Relaxed structures from a DFT study of O on C's site near the interface of SiO2 on the polar faces of 4H-SiC

They can include metastable forms and reference structures, such as a clean host or a free molecule. Learned potentials proposed many of the starting structures, and made any amorphous part.

A periodic cell (C90H8O64Si120, charge +1, net moment 1 μB), relaxed in r2SCAN:
282
Lattice="11.0972 0 0 -0.4268 11.089 0 -0.8096 0.6209 25.9901" pbc="T T T"
C 4.063 4.638 0.489
C 4.929 1.638 0.632
C 3.174 7.626 0.612
C 10.851 0.11 0.746
C 7.961 1.04 0.717
C 1.886 2.383 0.74
C 0.973 5.302 0.71
C 6.161 6.865 0.683
C 8.279 9.025 0.688
C 2.318 10.56 0.739
C 10.013 3.051 0.768
C 7.034 3.89 0.758
C 9.184 6.066 0.799
C 0.185 8.289 0.785
C 5.304 9.817 0.766
Si 2.755 5.855 1.149
Si 3.625 2.902 1.214
Si 7.035 10.321 1.248
Si 6.596 2.176 1.325
Si 5.74 5.132 1.273
Si 7.856 7.321 1.335
Si 4.88 8.086 1.313
Si 1.897 8.818 1.322
Si 4.033 11.044 1.34
Si 1.46 0.661 1.357
Si 0.605 3.58 1.362
Si 8.739 4.318 1.371
Si -0.224 6.585 1.416
Si 9.985 9.498 1.358
Si 9.634 1.364 1.474
C 3.62 2.902 3.145
C 2.751 5.845 3.107
C 1.469 0.669 3.241
C 6.596 2.153 3.216
C 0.619 3.611 3.244
C 8.737 4.358 3.246
C 5.731 5.113 3.177
C 7.878 7.319 3.22
C 4.88 8.072 3.2
C 1.906 8.806 3.214
C 10.002 9.521 3.243
C 7.037 10.312 3.173
C 4.036 11.037 3.221
C 9.604 1.389 3.311
C -0.221 6.573 3.273
Si 6.174 0.43 3.834
Si 3.185 1.181 3.83
Si 5.311 3.389 3.818
Si 2.34 4.129 3.797
Si 7.44 5.595 3.836
Si 4.449 6.341 3.801
Si 1.498 7.073 3.83
Si 6.594 8.572 3.815
Si 3.608 9.307 3.84
Si 0.211 1.898 3.897
Si 8.302 2.634 3.866
Si 10.446 4.846 3.872
Si 9.583 7.805 3.871
Si 0.62 10.027 3.858
Si 8.729 10.752 3.876
C 6.174 0.42 5.731
C 3.185 1.176 5.737
C 5.315 3.384 5.724
C 2.341 4.131 5.713
C 7.444 5.598 5.734
C 4.454 6.343 5.711
C 1.494 7.074 5.732
C 6.592 8.567 5.721
C 3.609 9.304 5.739
C 0.202 1.901 5.777
C 8.304 2.636 5.751
C 10.444 4.853 5.757
C 9.586 7.81 5.76
C 0.624 10.032 5.759
C 8.73 10.757 5.762
Si 6.594 2.143 6.345
Si 5.731 5.114 6.342
Si 7.866 7.33 6.349
Si 4.885 8.065 6.344
Si 1.482 0.673 6.376
Si 9.583 1.399 6.367
Si 3.61 2.9 6.353
Si 0.641 3.632 6.362
Si 8.73 4.365 6.356
Si 2.763 5.847 6.362
Si -0.215 6.582 6.358
Si 1.909 8.798 6.364
Si 10.014 9.534 6.383
Si 7.021 10.281 6.368
Si 4.039 11.029 6.354
C 9.582 1.396 8.249
C 6.595 2.137 8.23
C 0.645 3.633 8.25
C 8.734 4.364 8.242
C 5.728 5.117 8.237
C -0.211 6.587 8.244
C 7.863 7.337 8.235
C 4.885 8.062 8.245
C 1.478 0.678 8.272
C 3.607 2.898 8.254
C 2.759 5.847 8.272
C 1.908 8.797 8.262
C 10.015 9.54 8.278
C 7.023 10.286 8.265
C 4.038 11.028 8.259
Si 10.041 3.112 8.839
Si 6.997 3.866 8.824
Si 9.164 6.12 8.822
Si 7.877 0.923 8.892
Si 4.891 1.679 8.868
Si 1.912 2.405 8.903
Si 4.034 4.614 8.902
Si 1.053 5.351 8.9
Si 6.163 6.837 8.879
Si 3.189 7.57 8.901
Si 0.202 8.306 8.895
Si 8.299 9.051 8.893
Si 5.32 9.779 8.869
Si 2.324 10.525 8.87
Si -0.66 11.271 8.897
C 10.052 3.099 10.709
C 6.988 3.858 10.684
C 9.162 6.127 10.68
C 7.878 0.926 10.817
C 4.896 1.702 10.781
C 1.913 2.409 10.825
C 4.036 4.611 10.823
C 1.051 5.345 10.821
C 6.159 6.841 10.792
C 3.192 7.573 10.824
C 0.203 8.303 10.801
C 8.296 9.053 10.801
C 5.324 9.777 10.779
C 2.32 10.526 10.768
C -0.659 11.279 10.803
Si 8.734 4.36 11.103
Si 4.045 11.046 11.24
Si 1.484 0.677 11.404
Si 9.589 1.428 11.442
Si 6.605 2.169 11.423
Si 0.606 3.621 11.449
Si 5.768 5.098 11.386
Si -0.256 6.566 11.399
Si 7.879 7.305 11.39
Si 1.909 8.809 11.422
Si 10.016 9.547 11.398
Si 7.014 10.286 11.425
Si 3.607 2.896 11.477
Si 2.763 5.843 11.451
Si 4.891 8.075 11.46
C 8.73 4.331 12.831
C 1.511 0.653 13.281
C 5.808 5.086 13.275
C -0.288 6.535 13.31
C 7.891 7.271 13.296
C 1.895 8.817 13.321
C 10.005 9.558 13.276
C 6.975 10.275 13.333
C 9.582 1.442 13.429
C 6.584 2.155 13.377
C 0.565 3.613 13.414
C 2.784 5.843 13.367
C 4.898 8.091 13.438
C 3.608 2.868 13.467
Si 7.631 5.434 13.811
Si 8.356 2.871 13.892
Si 10.192 4.785 13.863
Si 4.545 6.297 13.944
Si 1.42 7.06 13.913
Si 9.587 7.813 13.867
Si 0.603 10.039 13.913
Si 8.718 10.777 13.943
Si 6.215 0.434 14.037
Si 0.222 1.867 14.005
Si 5.348 3.418 13.976
Si 6.657 8.517 13.988
O 3.964 10.908 13.971
Si 3.13 1.149 14.055
Si 2.242 4.176 14.057
Si 3.524 9.153 14.16
C 8.712 4.396 15.161
H 1.274 7.138 15.362
O 9.529 7.951 15.497
O 6.144 0.463 15.63
O 5.509 3.623 15.604
O 4.779 6.157 15.572
O 6.978 8.567 15.617
O 0.669 10.215 15.558
O 8.717 10.518 15.572
O 2.901 1.087 15.665
O 0.387 1.647 15.666
O 1.991 4.459 15.669
O 3.286 8.884 15.741
H 8.691 4.431 16.248
Si 8.478 9.009 16.16
Si 1.48 0.548 16.278
Si 5.178 4.906 16.545
H 10.381 1.798 17.116
Si 2.381 5.088 17.127
Si 6.236 0.751 17.213
O 2.406 6.707 17.151
Si 3.043 8.195 17.215
O 7.451 1.793 17.37
O 3.87 4.542 17.42
O 6.267 5.275 17.671
O 8.743 8.967 17.724
O 4.88 1.454 17.761
O 4.518 8.145 17.849
O 6.055 10.386 17.893
O 1.199 11.488 17.866
O 10.018 1.537 17.973
O 2.053 9.079 18.131
O 1.475 4.516 18.331
Si 8.617 2.168 18.428
O 8.738 3.79 18.531
O 8.956 6.497 18.723
Si 5.562 9.049 18.682
Si 8.385 7.996 18.97
Si 1.455 10.319 18.995
O 6.772 8.054 19.065
Si 4.552 2.208 19.171
O 2.987 2.579 19.306
Si 5.886 5.033 19.275
O 5.486 3.477 19.428
Si 8.714 5.088 19.506
Si 1.868 3.674 19.68
H 4.832 5.927 19.743
O 0.035 10.028 19.682
O 8.164 1.46 19.807
O 4.834 9.539 20.019
O 7.234 5.229 20.149
O 0.517 2.973 20.232
O 2.493 10.67 20.204
O 4.976 1.146 20.302
O 9.02 8.612 20.305
O 9.816 4.879 20.657
Si 4.048 10.759 20.707
O 2.423 4.655 20.873
Si 10.07 9.707 20.858
Si 8.662 1.183 21.316
Si -0.518 3.61 21.324
O 9.248 11.006 21.353
O 1.049 6.712 21.743
O 9.503 2.501 21.755
O -0.238 9.036 22.098
O 7.338 0.943 22.228
Si 1.652 5.265 22.174
O 4.511 10.67 22.253
O 0.417 4.232 22.513
Si 0.193 7.639 22.76
Si 5.618 11.529 23.089
O 9.962 6.795 23.19
O 2.542 5.54 23.495
O 5.221 1.583 23.841
O 1.142 7.911 24.048
O 8.832 4.461 24.084
O 4.089 3.705 24.204
O 9.773 2.034 24.308
O 5.09 5.988 24.3
O 3.939 8.179 24.254
O 6.682 8.248 24.26
O 2.388 10.114 24.316
O 8.708 10.377 24.318
O 6.159 10.655 24.32
O -0.001 11.232 24.316
O 2.617 1.583 24.35
Si 9.588 5.877 24.459
Si 3.683 5.185 24.593
Si 4.063 2.213 24.742
Si 5.327 7.514 24.804
Si 2.446 8.56 24.753
Si 7.32 9.668 24.826
Si 1.499 11.316 24.885
Si 9.634 11.625 24.873
Si 8.8 3.123 25.03
O 7.45 2.139 25.31
O -0.094 5.663 25.271
O 8.548 6.766 25.34
H 0.995 3.016 25.635
H 6.258 4.501 25.654
H -0.646 8.862 25.68
H 4.46 10.446 25.664

A periodic cell (C90H8O64Si120, charge +2), relaxed in r2SCAN:
282
Lattice="11.0972 0 0 -0.4268 11.089 0 -0.8096 0.6209 25.9901" pbc="T T T"
C 4.059 4.649 0.497
C 4.93 1.648 0.644
C 3.17 7.641 0.619
C 7.959 1.055 0.73
C 0.97 5.317 0.719
C 6.157 6.878 0.692
C 8.277 9.041 0.698
C 10.849 0.128 0.755
C 1.884 2.397 0.754
C 10.011 3.066 0.778
C 7.031 3.905 0.771
C 9.183 6.082 0.809
C 0.183 8.305 0.797
C 5.302 9.831 0.779
C 2.316 10.576 0.751
Si 3.625 2.914 1.222
Si 2.753 5.869 1.155
Si 6.594 2.19 1.336
Si 5.736 5.145 1.28
Si 7.852 7.336 1.342
Si 4.877 8.1 1.321
Si 1.896 8.834 1.33
Si 7.033 10.336 1.257
Si 1.458 0.676 1.367
Si 0.603 3.594 1.37
Si 8.737 4.333 1.378
Si -0.225 6.601 1.425
Si 9.983 9.515 1.366
Si 4.032 11.058 1.351
Si 9.633 1.38 1.484
C 2.751 5.86 3.121
C 6.596 2.168 3.231
C 3.62 2.915 3.159
C 5.729 5.129 3.19
C 7.876 7.335 3.232
C 4.879 8.088 3.213
C 1.906 8.822 3.228
C 7.035 10.327 3.188
C 4.035 11.052 3.238
C 1.469 0.684 3.256
C 9.603 1.404 3.326
C 0.619 3.626 3.257
C 8.736 4.373 3.258
C -0.22 6.589 3.285
C 10.001 9.537 3.256
Si 6.173 0.445 3.847
Si 3.186 1.196 3.842
Si 5.311 3.405 3.828
Si 2.341 4.143 3.806
Si 7.439 5.611 3.842
Si 4.45 6.358 3.81
Si 1.498 7.089 3.839
Si 6.593 8.588 3.824
Si 0.212 1.912 3.908
Si 8.301 2.65 3.876
Si 10.447 4.861 3.879
Si 9.583 7.82 3.877
Si 3.608 9.323 3.852
Si 0.62 10.043 3.868
Si 8.727 10.767 3.886
C 5.317 3.401 5.741
C 2.345 4.145 5.73
C 7.445 5.614 5.745
C 4.457 6.362 5.729
C 1.496 7.093 5.748
C 6.592 8.583 5.737
C 6.174 0.436 5.753
C 3.187 1.191 5.758
C 0.205 1.914 5.793
C 8.303 2.651 5.767
C 10.447 4.868 5.768
C 9.587 7.825 5.771
C 3.61 9.322 5.76
C 0.624 10.047 5.775
C 8.727 10.772 5.779
Si 5.734 5.131 6.349
Si 1.486 0.686 6.39
Si 9.583 1.414 6.374
Si 6.592 2.159 6.36
Si 3.616 2.915 6.367
Si 0.643 3.647 6.368
Si 8.732 4.38 6.361
Si 2.765 5.863 6.369
Si -0.214 6.597 6.362
Si 7.867 7.345 6.354
Si 4.888 8.086 6.359
Si 1.91 8.817 6.378
Si 10.013 9.549 6.389
Si 7.018 10.296 6.383
Si 4.041 11.045 6.372
C 5.732 5.136 8.249
C 7.865 7.353 8.245
C 1.486 0.689 8.3
C 9.584 1.412 8.259
C 6.593 2.152 8.258
C 3.618 2.912 8.282
C 0.649 3.648 8.26
C 8.738 4.38 8.253
C 2.763 5.864 8.284
C -0.208 6.604 8.253
C 4.89 8.087 8.277
C 1.913 8.819 8.29
C 10.016 9.555 8.289
C 7.018 10.301 8.296
C 4.042 11.046 8.293
Si 10.044 3.127 8.844
Si 7.002 3.885 8.829
Si 9.166 6.136 8.824
Si 7.884 0.941 8.905
Si 4.894 1.688 8.904
Si 1.915 2.424 8.911
Si 4.039 4.633 8.906
Si 1.056 5.366 8.902
Si 6.168 6.854 8.886
Si 3.192 7.584 8.909
Si 0.202 8.322 8.898
Si 8.302 9.065 8.899
Si 5.315 9.806 8.908
Si 2.339 10.543 8.902
Si -0.66 11.286 8.9
C 10.057 3.114 10.717
C 6.994 3.878 10.692
C 9.163 6.144 10.684
C 7.889 0.944 10.835
C 1.917 2.428 10.832
C 4.044 4.633 10.832
C 1.054 5.361 10.827
C 6.164 6.859 10.805
C 3.196 7.583 10.838
C 0.205 8.319 10.809
C 8.299 9.066 10.81
C 2.348 10.545 10.837
C -0.659 11.291 10.806
C 4.898 1.696 10.854
C 5.309 9.813 10.864
Si 8.742 4.377 11.108
Si 1.474 0.698 11.396
Si 6.63 2.198 11.436
Si 5.777 5.114 11.391
Si -0.257 6.578 11.393
Si 7.884 7.321 11.397
Si 1.91 8.807 11.42
Si 10.017 9.563 11.4
Si 7.036 10.304 11.439
Si 4.044 11.067 11.362
Si 9.602 1.446 11.455
Si 3.604 2.932 11.482
Si 0.607 3.639 11.452
Si 2.762 5.854 11.455
Si 4.891 8.076 11.465
C 8.743 4.352 12.837
C 1.52 0.663 13.257
C 5.829 5.086 13.282
C -0.305 6.538 13.304
C 7.892 7.29 13.302
C 1.863 8.787 13.326
C 10.011 9.573 13.278
C 6.988 10.296 13.342
O 4.095 11.258 13.265
C 6.638 2.204 13.388
C 0.573 3.629 13.413
C 2.781 5.856 13.38
C 9.608 1.46 13.459
C 3.603 2.93 13.47
C 4.918 8.051 13.455
Si 7.65 5.451 13.823
Si 3.158 1.199 13.938
Si 8.385 2.899 13.907
Si 10.198 4.794 13.868
Si 1.372 7.013 13.929
Si 9.587 7.83 13.869
Si 0.603 10.051 13.912
Si 6.236 0.498 13.964
Si 0.261 1.881 14.014
Si 5.366 3.428 13.989
Si 4.559 6.242 13.961
Si 6.671 8.536 14.01
Si 8.733 10.794 13.96
Si 2.241 4.189 14.063
Si 3.436 8.781 14.207
C 8.729 4.42 15.171
H 1.249 7.103 15.38
O 5.89 0.398 15.524
O 3.057 0.862 15.525
O 9.542 7.96 15.496
O 5.522 3.615 15.615
O 4.756 6.127 15.588
O 6.989 8.571 15.63
O 0.667 10.195 15.55
O 8.721 10.523 15.583
O 0.558 1.672 15.66
O 1.979 4.438 15.673
O 3.257 8.754 15.782
Si 1.598 0.504 16.234
Si 8.493 9.013 16.172
H 8.712 4.457 16.257
Si 5.164 4.881 16.572
Si 6.145 0.679 17.123
H 10.45 1.851 17.15
Si 2.354 5.014 17.155
O 2.349 6.634 17.199
O 7.424 1.655 17.254
Si 3.008 8.1 17.3
O 3.853 4.49 17.427
O 4.843 1.429 17.728
O 6.241 5.277 17.69
O 8.761 8.953 17.73
O 5.953 10.305 17.784
O 1.318 11.466 17.822
O 9.988 1.492 17.916
O 4.487 8.044 17.904
O 2.022 9.027 18.155
Si 8.561 2.091 18.346
O 1.452 4.412 18.339
O 8.652 3.72 18.446
O 8.937 6.436 18.659
Si 5.552 8.994 18.67
Si 8.403 7.944 18.95
O 6.788 8.031 19.038
Si 1.47 10.31 18.994
Si 4.565 2.163 19.162
O 3.008 2.534 19.335
Si 5.89 4.991 19.298
O 5.513 3.426 19.395
Si 8.706 5.018 19.436
O 8.123 1.395 19.737
Si 1.867 3.603 19.708
O 0.029 10.073 19.654
H 4.832 5.861 19.8
O 4.866 9.506 20.017
O 7.255 5.181 20.14
O 2.515 10.633 20.197
O 5.015 1.091 20.267
O 0.537 2.867 20.257
O 9.078 8.533 20.274
O 9.847 4.793 20.543
Si 4.069 10.721 20.704
Si 10.074 9.683 20.827
O 2.396 4.616 20.878
Si 8.62 1.138 21.259
Si -0.531 3.544 21.294
O 9.194 10.951 21.301
O 9.461 2.455 21.704
O 1.04 6.687 21.745
O -0.213 9.033 22.065
O 7.307 0.917 22.188
Si 1.62 5.231 22.178
O 4.503 10.645 22.253
O 0.369 4.206 22.49
Si 0.199 7.64 22.754
Si 5.606 11.517 23.084
O 9.963 6.809 23.195
O 2.51 5.49 23.504
O 5.204 1.572 23.828
O 1.153 7.92 24.037
O 8.823 4.48 24.095
O 4.127 3.715 24.224
O 9.759 2.051 24.307
O 5.067 6.01 24.299
O 3.939 8.209 24.262
O 6.68 8.259 24.271
O 2.379 10.135 24.326
O 8.708 10.39 24.326
O 6.161 10.668 24.324
O -0.005 11.257 24.324
O 2.611 1.609 24.365
Si 9.585 5.895 24.467
Si 3.673 5.187 24.597
Si 4.069 2.22 24.748
Si 5.32 7.53 24.81
Si 2.442 8.58 24.756
Si 7.321 9.679 24.834
Si 1.494 11.339 24.895
Si 9.628 11.645 24.877
Si 8.792 3.14 25.037
O 7.44 2.156 25.322
O -0.097 5.679 25.28
O 8.551 6.788 25.352
H 0.993 3.029 25.648
H 6.252 4.513 25.665
H -0.647 8.878 25.692
H 4.458 10.462 25.676

A periodic cell (C90H8O64Si120, charge +1, net moment 1 μB), relaxed in r2SCAN:
282
Lattice="11.0972 0 0 -0.4268 11.089 0 -0.8096 0.6209 25.9901" pbc="T T T"
C 4.059 4.634 0.502
C 4.931 1.634 0.643
C 3.169 7.626 0.623
C 7.959 1.042 0.731
C 0.97 5.302 0.722
C 6.156 6.863 0.696
C 8.275 9.027 0.697
C 10.849 0.113 0.757
C 1.885 2.383 0.755
C 10.011 3.052 0.779
C 7.031 3.89 0.774
C 9.181 6.068 0.812
C 0.182 8.29 0.798
C 5.302 9.816 0.78
C 2.316 10.561 0.753
Si 3.625 2.898 1.227
Si 2.753 5.854 1.162
Si 6.594 2.175 1.341
Si 5.737 5.13 1.287
Si 7.852 7.322 1.346
Si 4.876 8.085 1.326
Si 1.895 8.819 1.335
Si 7.032 10.322 1.263
Si 1.458 0.662 1.371
Si 0.604 3.58 1.375
Si 8.736 4.318 1.384
Si -0.226 6.586 1.428
Si 9.982 9.501 1.369
Si 4.032 11.043 1.355
Si 9.632 1.366 1.487
C 2.752 5.844 3.123
C 6.594 2.152 3.233
C 3.621 2.899 3.16
C 5.729 5.112 3.193
C 7.875 7.32 3.232
C 4.879 8.073 3.215
C 1.906 8.806 3.228
C 7.034 10.312 3.189
C 4.035 11.037 3.239
C 1.469 0.669 3.256
C 9.601 1.389 3.326
C 0.62 3.61 3.258
C 8.736 4.357 3.26
C -0.221 6.573 3.285
C 10 9.522 3.255
Si 3.185 1.179 3.849
Si 5.311 3.388 3.837
Si 2.342 4.126 3.814
Si 7.439 5.595 3.849
Si 4.45 6.342 3.818
Si 1.498 7.072 3.844
Si 6.592 8.573 3.831
Si 6.172 0.43 3.854
Si 0.21 1.896 3.912
Si 8.298 2.633 3.884
Si 10.446 4.845 3.884
Si 9.582 7.805 3.881
Si 3.607 9.307 3.858
Si 0.619 10.027 3.872
Si 8.726 10.752 3.892
C 5.316 3.383 5.745
C 2.347 4.126 5.734
C 7.444 5.598 5.746
C 4.457 6.346 5.731
C 1.496 7.073 5.746
C 6.592 8.568 5.738
C 6.172 0.419 5.755
C 3.187 1.174 5.759
C 0.202 1.898 5.792
C 8.298 2.633 5.771
C 10.445 4.85 5.768
C 9.586 7.808 5.768
C 3.61 9.305 5.76
C 0.623 10.03 5.772
C 8.725 10.756 5.779
Si 1.483 0.67 6.394
Si 9.58 1.397 6.381
Si 6.588 2.14 6.376
Si 3.617 2.894 6.382
Si 0.643 3.63 6.374
Si 8.73 4.364 6.368
Si 5.733 5.114 6.359
Si 2.766 5.845 6.377
Si -0.214 6.579 6.365
Si 7.867 7.33 6.36
Si 4.888 8.07 6.368
Si 1.909 8.798 6.381
Si 10.011 9.532 6.392
Si 7.016 10.28 6.394
Si 4.04 11.028 6.382
C -0.209 6.584 8.247
C 7.865 7.338 8.244
C 1.482 0.673 8.292
C 9.581 1.396 8.26
C 6.585 2.132 8.272
C 3.621 2.887 8.294
C 0.65 3.631 8.258
C 8.735 4.363 8.251
C 5.732 5.117 8.251
C 2.766 5.844 8.283
C 4.892 8.072 8.278
C 1.91 8.797 8.28
C 10.013 9.537 8.282
C 7.016 10.286 8.299
C 4.037 11.023 8.293
Si 10.044 3.114 8.848
Si 7 3.866 8.843
Si 9.166 6.119 8.828
Si 7.881 0.924 8.922
Si 4.888 1.652 8.937
Si 1.914 2.405 8.919
Si 4.041 4.612 8.919
Si 1.058 5.35 8.907
Si 6.17 6.837 8.893
Si 3.193 7.567 8.914
Si 0.199 8.302 8.895
Si 8.299 9.051 8.908
Si 5.312 9.792 8.925
Si 2.33 10.523 8.901
Si -0.662 11.268 8.9
C 10.061 3.106 10.712
C 6.993 3.857 10.699
C 9.165 6.129 10.681
C 7.89 0.935 10.841
C 1.916 2.411 10.833
C 4.049 4.608 10.836
C 1.062 5.348 10.823
C 6.17 6.84 10.8
C 3.202 7.568 10.83
C 0.197 8.298 10.791
C 8.295 9.058 10.81
C 2.326 10.521 10.806
C -0.662 11.274 10.795
C 4.886 1.64 10.909
C 5.308 9.8 10.872
Si 8.744 4.363 11.115
Si 1.468 0.679 11.396
Si 5.782 5.1 11.403
Si -0.252 6.563 11.396
Si 7.888 7.311 11.402
Si 1.896 8.788 11.41
Si 10.018 9.546 11.399
Si 4.005 10.997 11.419
Si 9.611 1.437 11.452
Si 6.625 2.175 11.465
Si 3.606 2.903 11.502
Si 0.612 3.629 11.455
Si 2.773 5.841 11.459
Si 4.907 8.063 11.472
Si 7.034 10.303 11.47
C 8.77 4.363 12.841
C 1.489 0.664 13.255
C 5.825 5.102 13.289
C -0.271 6.539 13.3
C 7.905 7.286 13.303
C 1.88 8.786 13.294
C 10.039 9.552 13.27
O 3.776 10.905 13.319
C 9.636 1.467 13.414
C 6.665 2.259 13.376
C 0.591 3.633 13.412
C 2.804 5.852 13.374
C 4.927 8.104 13.43
C 7.065 10.287 13.353
C 3.619 2.877 13.472
Si 7.659 5.45 13.82
Si 3.133 1.131 13.947
Si 8.413 2.903 13.913
Si 10.223 4.808 13.864
Si 4.566 6.312 13.948
Si 1.422 7.053 13.906
Si 9.609 7.814 13.862
Si 0.617 10.033 13.891
Si 0.258 1.885 13.989
Si 5.371 3.43 13.985
Si 6.688 8.556 13.999
Si 8.793 10.792 13.966
Si 2.262 4.186 14.062
Si 3.513 9.144 14.05
Si 6.841 0.672 14.291
C 8.758 4.425 15.172
H 1.265 7.153 15.35
O 9.561 7.919 15.495
O 0.666 10.19 15.536
O 5.852 0.449 15.565
O 3.011 0.895 15.551
O 0.502 1.666 15.646
O 5.506 3.637 15.616
O 4.797 6.181 15.575
O 7.017 8.589 15.627
O 8.825 10.492 15.592
O 1.998 4.47 15.672
O 3.323 8.972 15.659
Si 1.551 0.512 16.225
Si 8.532 8.992 16.163
H 8.744 4.466 16.258
Si 5.181 4.927 16.549
H 10.367 1.793 17.078
Si 2.385 5.131 17.115
O 2.426 6.751 17.08
Si 3.067 8.241 17.132
Si 6.12 0.738 17.157
O 7.361 1.761 17.303
O 3.868 4.578 17.423
O 6.262 5.293 17.681
O 8.778 8.943 17.729
O 4.795 1.433 17.772
O 4.532 8.155 17.784
O 6.024 10.387 17.825
O 1.243 11.501 17.821
O 9.944 1.507 17.897
O 2.081 9.107 18.068
O 1.48 4.586 18.334
Si 8.542 2.131 18.363
O 8.666 3.751 18.508
Si 5.562 9.056 18.636
O 8.917 6.457 18.693
Si 8.386 7.968 18.957
O 6.773 8.074 19.045
Si 1.466 10.324 18.954
Si 4.514 2.21 19.176
O 2.956 2.602 19.295
Si 5.86 5.03 19.276
O 5.467 3.47 19.402
Si 8.671 5.054 19.482
O 0.041 10.018 19.633
Si 1.849 3.706 19.667
H 4.805 5.92 19.749
O 8.122 1.417 19.753
O 4.829 9.556 19.968
O 0.495 2.99 20.19
O 7.205 5.216 20.154
O 2.486 10.659 20.182
O 4.941 1.161 20.317
O 9.05 8.557 20.29
O 9.779 4.855 20.63
Si 4.04 10.755 20.688
Si 10.081 9.685 20.817
O 2.407 4.651 20.885
Si 8.639 1.15 21.261
Si -0.546 3.592 21.294
O 9.23 10.975 21.291
O 9.485 2.464 21.708
O 1.038 6.698 21.757
O -0.223 9.037 22.07
O 7.326 0.913 22.196
Si 1.626 5.245 22.186
O 4.51 10.641 22.231
O 0.38 4.213 22.493
Si 0.19 7.646 22.76
Si 5.609 11.51 23.07
O 9.957 6.81 23.204
O 2.512 5.498 23.515
O 5.205 1.561 23.823
O 1.141 7.923 24.047
O 8.828 4.466 24.096
O 4.116 3.702 24.222
O 9.761 2.036 24.309
O 5.071 5.994 24.305
O 3.935 8.189 24.265
O 6.677 8.246 24.274
O 2.386 10.123 24.331
O 8.706 10.378 24.328
O 6.157 10.653 24.312
O -0.004 11.24 24.328
O 2.612 1.593 24.366
Si 9.585 5.884 24.469
Si 3.674 5.176 24.604
Si 4.07 2.206 24.747
Si 5.318 7.515 24.815
Si 2.441 8.567 24.763
Si 7.316 9.669 24.833
Si 1.495 11.324 24.899
Si 9.629 11.63 24.88
Si 8.794 3.126 25.039
O 7.441 2.144 25.322
O -0.097 5.668 25.281
O 8.545 6.769 25.354
H 0.994 3.015 25.649
H 6.252 4.499 25.669
H -0.647 8.864 25.693
H 4.459 10.447 25.677
